outward diffusion of O at the Ru(0001) surface, the most weakly bound atom of an adsorbed layer of 15.7 O atoms/nm² (9 per cell), with the others left on the surface, from its most stable site 2.15 to 4.3 Å deep to that up to 2.15 Å deep
functional: BEEF-vdW + harmonic transition-state theory on rescaled rev-vdW-DF2 geometries and vibrations
remark: not checked against measurements
decimal logarithm of the rate constant k in reciprocal seconds at 200 °C: 0.9
decimal logarithm of the rate constant k in reciprocal seconds at 300 °C: 3.1
decimal logarithm of the rate constant k in reciprocal seconds at 400 °C: 4.6

O out-diffusion at the stepped Rh(211) surface, O_sub → O_ads between lowest-energy sites, starting depth ≤ 2.15 Å, weakest-bound of 4 adatoms per cell (5.6 nm⁻²), the rest coadsorbed
functional: r2SCAN+rVV10 + harmonic transition-state theory on rescaled rev-vdW-DF2 geometries and vibrations
remark: not checked against measurements; the slab may have a lower magnetic state
decimal logarithm of the rate constant k in reciprocal seconds at 200 °C: 8.2
decimal logarithm of the rate constant k in reciprocal seconds at 300 °C: 9.0
decimal logarithm of the rate constant k in reciprocal seconds at 400 °C: 9.7